Simulation summary

Formula; System; Functional; Remark; Surface excess stress parallel to the cell edge of length 7.29 Å (positive values indicate tension) [N/m]; Surface stress ⊥ 7.29 Å cell edge (+ tensile, − compressive) [N/m]; Unsigned shear surface stress along the cell's 7.29 Å side [N/m]
M-phase (P21/c) Hf0.5Zr0.5O2 (111) film with 8 layers of metal ions and vacuum on both sides; hafnium planes alternating with zirconium planes, each surface having 4 oxygen atom(s) per 49 Å² cell replaced with 2 fluorine atoms apiece; r²SCAN+rVV10; not checked against measurements; -0.12; 1.73; 0.87